* zinc-blende GaAs (F-43m), Se on As's site next to a vacancy of As, net spin 0 μB at charge +2 and 1 μB at charge +1: HSE06 (remark: one charge is never the lowest (negative U); the pair isn't bound at some charges) transition level above valence band (+2/+1) 0.59 eV, transition level below conduction band (+2/+1) 0.76 eV
* α-cristobalite SiO2(101) with 4.9 single silanols per nm², band of the O-H stretch of hydrogen-bonded OH bonded to Si (the lower in wavenumber of 2 such; one mode per cell) at the reacting site after the step Sn-O-H* + HfCl4 → Sn-O-HfCl3* + HCl (earlier: SnCl4 binds at O-H and loses Cl as HCl, then H2O replaces the grafted group's Cl with OH, releasing HCl (three times)), 1.6 nm² cell: rev-vdW-DF2 (remark: not checked against measurements; the product may have lower forms) infrared intensity (per cell, field normal to the surface) 99 km/mol